1. CaTlSCl in R3m: rVV10 cell volume per atom 28.0 Å³ per atom